Simulation summary

Crystal & System & Functional & Remark & BE (positive if bound) vs. 2 separate interstitial H 4.1 Å into a-SiO2, E_F set at the a-InGaZnO4 VBM [eV] \\
\hline
complex of one oxygen vacancy and 2 hydrogen atoms near the a-SiO2/a-InGaZnO4 interface & 1.6 Å into the amorphous SiO2 from interface 1 & r2SCAN meta-GGA & one site in one model; the passivant doesn't stay bonded at the defect; includes a wider rearrangement of the stack; its depth differs with its charge; not checked against measurements & 1.26 \\